DFT results

Cu (Fm-3m), (001) surface, 7.1 Å film
functional: revPBE
remark: doubtful: it includes the strain energy of another functional's geometry
surface energy: 1.24 J/m²
expt.: Cu (Fm-3m): mean surface energy 1.65 J/m²

MgSnN2 (P-6m2), (11-20) face, 7.5 Å thick layer
functional: PBE
surface energy: 0.98 J/m²

In2CS (P3m1), (11-20) surface, 7.6 Å film
functional: PET-MAD-S 1.6+D3(BJ) (machine-learned potential)
surface energy: 0.99 J/m²

GeSiN2O (P21), (100) surface, 14.4 Å film
functional: PBE
remark: doubtful: it includes the strain energy of another functional's geometry
surface energy: 1.62 J/m²

B3Sb2As (Imm2), (100) face, 3.6 Å thick layer
functional: PBEsol
surface energy: 1.08 J/m²

ZrLiSiAs (P4/nmm), (100) face, 5.4 Å thick layer
functional: PBE
remark: doubtful: it includes the strain energy of another functional's geometry
surface energy: 1.74 J/m²

ordered LaGa0.5Al0.5O3 (R-3), (11-20) face, 10.8 Å thick layer
functional: LDA
surface energy: 1.44 J/m²

Hg2SSe (Cm), (010) surface, 8.5 Å film
functional: PET-OMat-S (machine-learned potential)
surface energy: 0.10 J/m²

thortveitite-type Mg2As2O7 (C2/m), (110) face, 5.1 Å thick layer
functional: PET-OMat-S (machine-learned potential)
surface energy: 0.56 J/m²

ZrVSe4 (Pc), (010) face, 6.3 Å thick layer
functional: r2SCAN
remark: doubtful: it includes the strain energy of another functional's geometry
surface energy: 0.61 J/m²

InAlNSb (P3m1), (11-20) face, 5.8 Å thick layer
functional: LDA
remark: doubtful: it includes the strain energy of another functional's geometry
surface energy: 0.52 J/m²

GaAlNAs (R3m), (11-20) face, 3.6 Å thick layer
functional: MACE-MPA-0 (machine-learned potential)
surface energy: 0.33 J/m²